Computed values

Q: What does DFT (PBEsol) give for scandium at a substitutional site in diamond (carbon) (q = +1) (remark: rough, as its electronic state depends on the k-points; rough, as it relaxed to another structure than r2SCAN's; that move may be an artifact of one k-point; rough, as its distortion may be an artifact of one k-point)?
A: The on-site IFC of Sc (softest axis) is 17.6 eV/Å², the Sc self-force constant in the principal direction of intermediate stiffness is 31.2 eV/Å² and the on-site spring constant k<sub>max</sub> of scandium in the direction of greatest stiffness is 57.2 eV/Å².

Task: estimate the HSE06 hybrid DFT result for a scandium-on-indium substitution in IGZO (R3m, #160) (modeled as ordered, uncharged defect).
Answer: on-site IFC of Sc (softest axis) 8.7 eV/Å², Sc self-force constant in the principal direction of intermediate stiffness 15.8 eV/Å² and on-site spring constant k<sub>max</sub> of scandium in the direction of greatest stiffness 15.8 eV/Å²